Formula & Case & Method & Remark & Nearest Co neighbor distance of the Al solute [Å] & Nearest Si neighbor distance of the Al solute [Å] & Nearest Ti neighbor distance of the Al solute [Å] & Q_Bader(Al solute) [e] & Hirshfeld magnetic moment of the Al solute [μB] & Voronoi cell volume of the Al solute [Å^3] \\
\hline
aluminum on Co sites in the B20 CoSi(001) / Ti-terminated TiN(111) coincidence interface & most stable site, one solute atom per 1.15 nm², matched at 6:15 surface cells, rotated by 0°, TiN strained by 1.5% and -2.4% & DFT (r2SCAN) & an idealized interface, with no sites tried inside the TiN; r2SCAN probably overstates its magnetism; the host has moments that may be an artifact; the interface was relaxed in a higher electronic state & 2.47 & 2.51 & 2.87 & 1.97 & 0.00 & 13.7 \\